{"formula": "ordered Co2FeSi0.75Ge0.25", "sg": "Pm-3m, no. 221", "xc": "WC", "near-Fermi-level density of states (DOS, window half-width ≈ 0.4 eV) [states/eV per atom]": 1.153, "spin polarization near EF [%]": -66.29, "maximum local spin moment [μB]": 2.731}
{"formula": "NiAl2", "sg": "C2/m, no. 12", "xc": "LDA (VWN)", "near-Fermi-level density of states (DOS, window half-width ≈ 0.2 eV) [states/eV per atom]": 0.422}
{"formula": "HfCo5", "sg": "Cmmm", "xc": "HSE06", "magnetization M [μB per atom]": 1.21}
{"formula": "Cd2HgMg2S4Se", "sg": "C2", "case": "C2 order with 61% unlike pairs", "xc": "PBEsol", "near-Fermi-level density of states (DOS, window half-width ≈ 0.4 eV) [states/eV per atom]": 0.135, "relative energy E_rel (reference: Imm2 ordering) [meV atom⁻¹]": 3.666}